Formula	System	Theory	Remark	Result
aqueous-phase reaction in which HO2⁻ oxidizes the Ge-Ge bond of the germanium model cluster Ge(GeH3)F2-GeH3	3 further explicit waters, etchant at 1 mol/L, multistep oxidation	r²SCAN-D4/SMD//B3LYP-D4	this method missed its lab check; ωB97M-V's barriers for Ge and SiGe are far above those from measured etch rates	Gibbs energy barrier at 25 °C (largest rise from the reactants or any minimum reached first, even off the path) 49.0 kJ/mol; log10 of the Eyring rate per bond in s⁻¹ (25 °C, 1 mol/L of etchant) 4.2
aqueous Si-O scission with HF as the etching species (Si(OSiH3)F2-OSiH3 cluster for SiO2)	no further explicit waters, etchant at 1 mol/L, an alternative to the lowest path found, associative path	LC-ωPBE-D3(BJ)/SMD//B3LYP-D4	this method missed its lab check	Gibbs energy barrier at 25 °C (largest rise from the reactants or any minimum reached first) 109.9 kJ/mol
F⁻ attack on a GeH3-SiH3 cluster representing SiGe with Ge–Si bond rupture in aqueous medium	3 further explicit waters, etchant at 1 mol/L, an alternative to the lowest path found, direct path with no adduct	ωB97M-V/C-PCM//B3LYP-D4	this method missed its lab check; ωB97M-V's barriers for Ge and SiGe are far above those from measured etch rates	Gibbs energy barrier at 25 °C (largest rise from the reactants or any minimum reached first) 179.2 kJ/mol
aqueous Si-O scission with H3PO4 as the etching species (SiF3-OSi(OH)F2 cluster for SiO2)	3 further explicit waters, etchant at 1 mol/L, an alternative to the lowest path found, associative path	r²SCAN-D4/SMD//B3LYP-D4	this method missed its lab check; the vibrations don't confirm a saddle	Gibbs energy barrier at 25 °C (largest rise from the reactants or any minimum reached first) 60.7 kJ/mol
aqueous cleavage of the Sn-O bond of Sn(CH3)(OH)2-OSn(OH)2CH3 (a cluster model of a tin-oxo resist) by HF2⁻ with NH4⁺	3 further explicit waters, etchant at 1 mol/L, its parts already together, a path on which the metal first binds the new group	PBE0-D3(BJ)/SMD//B3LYP-D4	this method missed its lab check; the metal has fewer neighbors than in many solids, so may react far more easily than its film; the metal may hold too few waters; ωB97M-V's barriers on metals are below measured ones; forms with a further bridge, which can be much lower, were left out	Gibbs energy barrier at 25 °C (largest rise from the reactants or any minimum reached first) 40.2 kJ/mol; log10 of the Eyring rate per bond in s⁻¹ (25 °C, 1 mol/L of preassociated etchant) 5.7
the aqueous cleavage of the Si-H bond of Si(OSiH3)(SiH3)(OH)-H (a cluster model of silicon with oxygen) by OH⁻	3 further explicit waters, etchant at 1 mol/L, associative path	PBE0-D3(BJ)/SMD//B3LYP-D4	this method missed its lab check	Gibbs energy barrier at 25 °C (largest rise from the reactants or any minimum reached first) 44.9 kJ/mol; log10 of the Eyring rate per bond in s⁻¹ (25 °C, 1 mol/L of etchant) 4.9
the aqueous cleavage of the Sc-O bond of ScF2(H2O)-OSc(OH)2(H2O) (a cluster model of Sc2O3) by OH⁻	3 further explicit waters, etchant at 1 mol/L, hydrolysis	ωB97M-V/C-PCM//B3LYP-D4	this method missed its lab check; the metal has fewer neighbors than in many solids, so may react far more easily than its film; the metal may hold too few waters; ωB97M-V's barriers on metals are below measured ones; forms with a further bridge, which can be much lower, were left out	Gibbs energy barrier at 25 °C (largest rise from the reactants or any minimum reached first) 61.6 kJ/mol; log10 of the Eyring rate per bond in s⁻¹ (25 °C, 1 mol/L of etchant) 2.0
Si–O bond cleavage by aqueous F⁻ in the low-k organosilicate cluster model Si(CH3)2(OH)-OH	3 further explicit waters, etchant at 1 mol/L, associative path	ωB97M-V/SMD//B3LYP-D4	this method missed its lab check	Gibbs energy barrier at 25 °C (largest rise from the reactants or any minimum reached first) 96.1 kJ/mol; log10 of the Eyring rate per bond in s⁻¹ (25 °C, 1 mol/L of etchant) -4.0; log10 of the second-order Eyring rate constant per bond in L mol⁻¹ s⁻¹ (25 °C, dilute limit) -4.0
HF2⁻ attack on Si(GeH3)2(OH)–H (molecular model of SiGe) in water with rupture of the Si–H bond	3 further explicit waters, etchant at 1 mol/L, associative path	r²SCAN-D4/SMD//B3LYP-D4	this method missed its lab check	Gibbs energy barrier at 25 °C (largest rise from the reactants or any minimum reached first) 47.2 kJ/mol; log10 of the Eyring rate per bond in s⁻¹ (25 °C, 1 mol/L of etchant) 4.5
F⁻ attack on a Si(OH)3-OSi(OH)3 cluster representing SiO2 with Si–O bond rupture in aqueous medium	4 further explicit waters, etchant at 1 mol/L, associative path	PBE0-D3(BJ)/SMD//B3LYP-D4	this method missed its lab check	Gibbs energy barrier at 25 °C (largest rise from the reactants or any minimum reached first) 63.2 kJ/mol; log10 of the Eyring rate per bond in s⁻¹ (25 °C, 1 mol/L of etchant) 1.7
the aqueous cleavage of the Si-O bond of Si(OH)3-OZr(OH)3 (a cluster model of a silicate of Zr) by acid hydrolysis with H3O⁺	3 further explicit waters, etchant at 1 mol/L, associative path	ωB97M-V/SMD//B3LYP-D4	this method missed its lab check; the metal has fewer neighbors than in many solids, so may react far more easily than its film; the metal may hold too few waters; forms with a further bridge, which can be much lower, were left out	Gibbs energy barrier at 25 °C (largest rise from the reactants or any minimum reached first) 75.4 kJ/mol; log10 of the Eyring rate per bond in s⁻¹ (25 °C, 1 mol/L of etchant) -0.4
wet-etch step in which HF and H3O⁺ in water jointly break the B-O bond of the B2O3 cluster model B(OH)2-OB(OH)2	3 further explicit waters, etchant at 1 mol/L, its parts already together, an alternative to the lowest path found, associative path	LC-ωPBE-D3(BJ)/SMD//B3LYP-D4	this method missed its lab check	Gibbs energy barrier at 25 °C (largest rise from the reactants or any minimum reached first) 55.1 kJ/mol
aqueous cleavage of the Si-O bond of SiF3-OGe(OH)3 (a cluster model of SiGe's oxide) by water (helped by H3PO4)	3 further explicit waters, etchant at 1 mol/L, an alternative to the lowest path found, associative path	ωB97M-V/C-PCM//B3LYP-D4	this method missed its lab check	Gibbs energy barrier at 25 °C (largest rise from the reactants or any minimum reached first) 58.1 kJ/mol
aqueous cleavage of the Si-C bond of Si(OH)3-CH2NH2 (a cluster model of a low-k film, as made or after a plasma) by F⁻	3 further explicit waters, etchant at 1 mol/L, associative path	ωB97M-V/SMD//B3LYP-D4	this method missed its lab check	Gibbs energy barrier at 25 °C (largest rise from the reactants or any minimum reached first) 112.1 kJ/mol; log10 of the Eyring rate per bond in s⁻¹ (25 °C, 1 mol/L of etchant) -6.8; log10 of the second-order Eyring rate constant per bond in L mol⁻¹ s⁻¹ (25 °C, dilute limit) -6.8
aqueous cleavage of the Si-O bond of SiF-O at a corner of the cage Si4O6, whose other corners bear H (a cluster model of SiO2) by OH⁻	3 further explicit waters, etchant at 1 mol/L, associative path	PBE0-D3(BJ)/SMD//B3LYP-D4	this method missed its lab check	Gibbs energy barrier at 25 °C (largest rise from the reactants or any minimum reached first) 40.8 kJ/mol; log10 of the Eyring rate per bond in s⁻¹ (25 °C, 1 mol/L of etchant) 5.6
aqueous-phase Si–O bond scission in the SiO2 model cluster SiF3-OSiH3 by H2O with the assistance of F⁻	3 further explicit waters, etchant at 1 mol/L, an alternative to the lowest path found, associative path	r²SCAN-D4/SMD//B3LYP-D4	this method missed its lab check; rough, as a constrained structure stands in for a saddle	Gibbs energy barrier at 25 °C (largest rise from the reactants or any minimum reached first) 65.1 kJ/mol
the aqueous cleavage of the Si-O bond of SiF3-OB(OH)3⁻ (a cluster model of borosilicate glass) by water (helped by H3PO4)	3 further explicit waters, etchant at 1 mol/L, associative path	r²SCAN-D4/SMD//B3LYP-D4	this method missed its lab check	Gibbs energy barrier at 25 °C (largest rise from the reactants or any minimum reached first) 25.5 kJ/mol; log10 of the Eyring rate per bond in s⁻¹ (25 °C, 1 mol/L of etchant) 8.3
aqueous reaction of HF2⁻ and NH4⁺ with Si(NHSiH3)3-NH2 (a model cluster for Si3N4) that breaks the Si–N bond	3 further explicit waters, etchant at 1 mol/L, its parts already together, associative path	PBE0-D3(BJ)/SMD//B3LYP-D4	this method missed its lab check; ωB97M-V's Si-N barriers are far below those from measured etch rates	Gibbs energy barrier at 25 °C (largest rise from the reactants or any minimum reached first) 42.8 kJ/mol; log10 of the Eyring rate per bond in s⁻¹ (25 °C, 1 mol/L of preassociated etchant) 5.3
aqueous cleavage of the Sb-O bond of Sb(OH)2-OSb(OH)2 (a cluster model of the native oxide of a III-V compound of Sb) by OH⁻	3 further explicit waters, etchant at 1 mol/L, an alternative to the lowest path found, associative path	ωB97M-V/C-PCM//B3LYP-D4	this method missed its lab check	Gibbs energy barrier at 25 °C (largest rise from the reactants or any minimum reached first) 27.1 kJ/mol
aqueous Si-N scission with HF as the etching species (Si(CH2SiH3)(OH)2-NHSiH3 cluster for SiCN)	3 further explicit waters, etchant at 1 mol/L, associative path	ωB97M-V/C-PCM//B3LYP-D4	this method missed its lab check; ωB97M-V's Si-N barriers are far below those from measured etch rates	Gibbs energy barrier at 25 °C (largest rise from the reactants or any minimum reached first) 59.3 kJ/mol; log10 of the Eyring rate per bond in s⁻¹ (25 °C, 1 mol/L of etchant) 2.4
aqueous cleavage of the Si-Si bond of SiH3-SiH3 (a cluster model of silicon) by HF with HCl	3 further explicit waters, etchant at 1 mol/L, its parts already together, direct path with no adduct	LC-ωPBE-D3(BJ)/SMD//B3LYP-D4	this method missed its lab check	Gibbs energy barrier at 25 °C (largest rise from the reactants or any minimum reached first) 123.8 kJ/mol; log10 of the Eyring rate per bond in s⁻¹ (25 °C, 1 mol/L of preassociated etchant) -8.9
aqueous cleavage of the Si-H bond of Si(SiH3)(CH3)(OH)-H (a cluster model of silicon with carbon) by water	3 further explicit waters, in pure water, associative path	PBE0-D3(BJ)/SMD//B3LYP-D4	this method missed its lab check	Gibbs energy barrier at 25 °C (largest rise from the reactants or any minimum reached first) 108.4 kJ/mol; log10 of the Eyring rate per bond in s⁻¹ (25 °C, in pure water) -6.2
aqueous-phase OH⁻-induced Zn–O cleavage of Zn(OH)(H2O)2–OGa(OH)2(H2O) (a cluster representing an oxide of In, Ga, Zn or Sn, such as IGZO or ITO)	3 further explicit waters, etchant at 1 mol/L, hydrolysis	LC-ωPBE-D3(BJ)/SMD//B3LYP-D4	this method missed its lab check; the metal has fewer neighbors than in many solids, so may react far more easily than its film; the metal may hold too few waters; ωB97M-V's barriers on metals are below measured ones; forms with a further bridge, which can be much lower, were left out	Gibbs energy barrier at 25 °C (largest rise from the reactants or any minimum reached first) 28.4 kJ/mol; log10 of the Eyring rate per bond in s⁻¹ (25 °C, 1 mol/L of etchant) 7.8
Si-N bond scission by aqueous H3PO4 in Si(NH2)3-NHSiH3 (a model cluster for Si3N4)	3 further explicit waters, etchant at 1 mol/L, associative path	r²SCAN-D4/SMD//B3LYP-D4	this method missed its lab check; probably overstates the barrier, as another protonated group would leave first; ωB97M-V's Si-N barriers are far below those from measured etch rates	Gibbs energy barrier at 25 °C (largest rise from the reactants or any minimum reached first) 43.2 kJ/mol; log10 of the Eyring rate per bond in s⁻¹ (25 °C, 1 mol/L of etchant) 5.2
scission of the Si–N bond in a corner Si(NH2)-NH moiety of the Si4(NH)6 cage, a molecular model of silicon nitride with H substituents at the remaining corners, by aqueous HF2⁻	3 further explicit waters, etchant at 1 mol/L, an alternative to the lowest path found, associative path	ωB97M-V/C-PCM//B3LYP-D4	this method missed its lab check; ωB97M-V's Si-N barriers are far below those from measured etch rates	Gibbs energy barrier at 25 °C (largest rise from the reactants or any minimum reached first) 59.1 kJ/mol
aqueous cleavage of the Si-O bond of Si(OH)-O at a corner of the cube Si8O12, whose other corners bear H (a cluster model of SiO2) by HF2⁻	3 further explicit waters, etchant at 1 mol/L, associative path	LC-ωPBE-D3(BJ)/SMD//B3LYP-D4	this method missed its lab check	Gibbs energy barrier at 25 °C (largest rise from the reactants or any minimum reached first) 59.8 kJ/mol; log10 of the Eyring rate per bond in s⁻¹ (25 °C, 1 mol/L of etchant) 2.3
Ge–Si bond cleavage by aqueous HF2⁻ in Ge(OSiH3)(SiH3)2-SiH3 (a cluster model of SiGe beneath its native oxide)	3 further explicit waters, etchant at 1 mol/L, associative path	ωB97M-V/SMD//B3LYP-D4	this method missed its lab check; ωB97M-V's barriers for Ge and SiGe are far above those from measured etch rates	Gibbs energy barrier at 25 °C (largest rise from the reactants or any minimum reached first) 145.5 kJ/mol; log10 of the Eyring rate per bond in s⁻¹ (25 °C, 1 mol/L of etchant) -12.7; log10 of the second-order Eyring rate constant per bond in L mol⁻¹ s⁻¹ (25 °C, dilute limit) -12.7
Ge–Ge scission by HF in aqueous media (germanium modeled as the Ge(GeH3)3–GeH3 cluster)	3 further explicit waters, etchant at 1 mol/L, direct path with no adduct	ωB97M-V/SMD//B3LYP-D4	this method missed its lab check; ωB97M-V's barriers for Ge and SiGe are far above those from measured etch rates	Gibbs energy barrier at 25 °C (largest rise from the reactants or any minimum reached first) 175.0 kJ/mol; log10 of the Eyring rate per bond in s⁻¹ (25 °C, 1 mol/L of etchant) -17.9; log10 of the second-order Eyring rate constant per bond in L mol⁻¹ s⁻¹ (25 °C, dilute limit) -17.9
the aqueous oxidation of the Si-H bond of SiF3-H by peracetic acid	3 further explicit waters, etchant at 1 mol/L, multistep oxidation	ωB97M-V/SMD//B3LYP-D4	this method missed its lab check; B3LYP-D4 and ωB97M-V disagree, so the saddle may be misplaced; probably too high, as this functional overestimates saddles with a long O-O bond	Gibbs energy barrier at 25 °C (largest rise from the reactants or any minimum reached first) 74.2 kJ/mol; log10 of the Eyring rate per bond in s⁻¹ (25 °C, 1 mol/L of etchant) -0.2; log10 of the second-order Eyring rate constant per bond in L mol⁻¹ s⁻¹ (25 °C, dilute limit) -0.2
aqueous cleavage of the Si-Si bond of SiH2(OH)-SiH2BH3⁻ (a cluster model of boron-doped silicon) by F⁻	3 further explicit waters, etchant at 1 mol/L, an alternative to the lowest path found, associative path	PBE0-D3(BJ)/SMD//B3LYP-D4	this method missed its lab check; rough, as a constrained structure stands in for a saddle; continuum solvation is poor at so high a charge	Gibbs energy barrier at 25 °C (largest rise from the reactants or any minimum reached first) 127.2 kJ/mol
HF-aided reaction of liquid water with SiH(SiH3)2-Cl (a cluster model of silicon after a halogen etch) that breaks the Si-Cl bond	3 further explicit waters, etchant at 1 mol/L, associative path	DLPNO-CCSD(T)/CBS//B3LYP-D4 plus ωB97M-V/SMD solvation	this method missed its lab check; rough, as its top isn't a saddle	Gibbs energy barrier at 25 °C (largest rise from the reactants or any minimum reached first) 48.9 kJ/mol; log10 of the Eyring rate per bond in s⁻¹ (25 °C, 1 mol/L of etchant) 4.2
oxidative attack of aqueous HO2⁻ on the Si–Ge bond of the Si(GeH3)(OH)2–GeH3 cluster model of SiGe	3 further explicit waters, etchant at 1 mol/L, multistep oxidation	DLPNO-CCSD(T)/CBS//B3LYP-D4 plus ωB97M-V/SMD solvation	this method missed its lab check; ωB97M-V's barriers for Ge and SiGe are far above those from measured etch rates	Gibbs energy barrier at 25 °C (largest rise from the reactants or any minimum reached first) 40.8 kJ/mol; log10 of the Eyring rate per bond in s⁻¹ (25 °C, 1 mol/L of etchant) 5.6